Computed values

Sc4Ru3Ge in R-3m by r²SCAN → mean Bader charge (Sc) 1.49 e, mean Bader charge (Ru) -1.54 e, mean Bader charge (Ge) -1.34 e
triclinic SrZnNi(PO4)2 in P-1, no. 2 by r2SCAN+U → largest spin moment within a sphere 1.71 μB
Sc3GaO6 in R-3 by r²SCAN → distance to the next valence band 0.00 eV
tetragonal La5AgZn4 in P4/mmm, no. 123 by r²SCAN → magnetisation 0.007 T, spin polarisation at Fermi level 4 %
Sc2BiSe in R3m by r²SCAN → shear modulus 42.6 GPa, Young's modulus 107 GPa, Poisson ratio 0.25, density 6.61 g/cm³, hydrostatic bulk modulus 70.9 GPa, universal anisotropy index 0.14
tetragonal Er2Mg in I4/mmm, no. 139 by r²SCAN → interband ε2 (3 eV) 9.4, interband ε2 (5 eV) 4.7
V6InGe in Pm-3 by r²SCAN → mean Bader charge (V) 0.43 e, mean Bader charge (In) -1.16 e, mean Bader charge (Ge) -1.40 e
orthorhombic TlH2SCl in Pmma, no. 51 by r2SCAN shifted to the HSE06 gap + spin-orbit coupling → refractive index at long wavelengths 1.94, electronic permittivity 3.77, refractive index at 589 nm 2.02, birefringence at long wavelengths 0.052, birefringence at 589 nm 0.078, Abbe number 15
MoCrAl2B2 in Amm2 by r²SCAN → field gradient Vzz (Mo) 1.85 ×10²¹ V/m², field gradient's asymmetry (Mo) 0.99, quadrupole coupling size (Mo) 0.983 MHz, highest NQR line (Mo) 0.260 MHz, field gradient Vzz (Cr) -2.02 ×10²¹ V/m², field gradient's asymmetry (Cr) 0.04
SrRuCuGe2 in I-4m2 by r²SCAN → interband ε2 (0.5 eV) 51, interband ε2 (0.75 eV) 27, interband ε2 (1 eV) 22, interband ε2 (1.25 eV) 16, interband ε2 (1.5 eV) 13, interband ε2 (2 eV) 14
triclinic C12H9ClMnN8 in P-1, no. 2 by r2SCAN+rVV10 → elastic constant (C11) 25.6 GPa, elastic constant (C12) 8.2 GPa, elastic constant (C13) 12.6 GPa, elastic constant (C22) 26.7 GPa, elastic constant (C23) 12.3 GPa, elastic constant (C33) 21.8 GPa
orthorhombic Ca4Cu3Ge in Pmm2, no. 25 by r²SCAN → colour CIELAB (L*) 77, colour CIELAB (a*) -2, colour CIELAB (b*) 9, colour CIELAB (C*) 9
orthorhombic MgGaVO4 in Imma, no. 74 by HSE06 → sizes of the largest moments within atomic spheres (V) 1.51 μB
Y3Pt2Au in P4/mmm by r²SCAN → wavelength (dip in reflectance) 400 nm, reflectance (dip in reflectance) 28 %
trigonal Sc3ZrC2Se2 in P3m1, no. 156 by r²SCAN → volume 16.4 Å³ per atom
HfZr6Ti in Amm2 by r²SCAN → mean Bader charge (Hf) -0.69 e, mean Bader charge (Zr) 0.06 e, mean Bader charge (Ti) 0.32 e
orthorhombic Ca2Au3Ga in Fmmm, no. 69 by r²SCAN → mean Bader basin volume (Ca) 13.6 Å³, mean Bader basin volume (Au) 28.6 Å³, mean Bader basin volume (Ga) 19.7 Å³
monoclinic Sr3CuPtO6 in C2/c, no. 15 by r²SCAN → net magnetic moment 0.00 μB per atom
orthorhombic VMo11 in Immm, no. 71 by r²SCAN → plasma frequency 6.83 eV, rms Fermi velocity 7.33 ×10⁵ m/s, resistivity times mean free path 8.44 ×10⁻¹⁶ Ω m², lowest plasma frequency 6.59 eV, highest plasma frequency 6.99 eV, resistivity times mean free path along best axis 8.12 ×10⁻¹⁶ Ω m²
CuMg6MnO8 in P4/mmm by r2SCAN+U → nearest neighbours (Mg–O) 2.09 Å, nearest neighbours (Cu–O) 2.11 Å, nearest neighbours (Mn–O) 2.11 Å
trigonal TaNb3Ga2C2 in P3m1, no. 156 by r²SCAN → absorption of a small sphere in water (400 to 700 nm) 11 μm²/μm³, absorption of a small sphere in water (700 to 1350 nm) 5.9 μm²/μm³
YSn2 in Cmcm by r²SCAN → permittivity at 633 nm (ε1) -3.4, permittivity at 633 nm (ε2) 18
monoclinic C2H10Co2F4N2O6P2 in C2/c, no. 15 by r2SCAN+rVV10 → quadrupole coupling size (Co) 98.8 MHz, highest NQR line (Co) 20.9 MHz, field gradient Vzz (C) 3.24 ×10²¹ V/m², field gradient's asymmetry (C) 0.36, field gradient Vzz (P) 6.90 ×10²¹ V/m², field gradient's asymmetry (P) 0.05
monoclinic C4H6CuO6 in P21/c, no. 14 by r2SCAN+rVV10 → elastic constant (C11) 46.4 GPa, elastic constant (C12) 2.4 GPa, elastic constant (C13) 24.2 GPa, elastic constant (C22) 17.9 GPa, elastic constant (C23) 8.8 GPa, elastic constant (C33) 54.8 GPa